First-principles data

Q: What does HSE06 ΔSCF on r²SCAN+rVV10 geometries give for a C atom (in C12H33HfN4; bonded to 2 H, N and C; C-N 1.46 Å, C-C 1.53 Å; one of 3 alike) of reacted Hf(NEtMe)4 (turned into C12H33HfN4 (with H from the slab, on O)) on amorphous SiO₂ surface at a coverage of 4.1 OH per nm² (coverage 0.69 per nm²) (remark: its lab check passed, but had no case like this; one small patch, and a learned potential made the glass; the surface is metastable, as it has a lower form; other products may be lower)?
A: The core-level C 1s binding energy (from the vacuum level of the adsorbate-free surface, calibrated to one measured line) is 290.22 eV.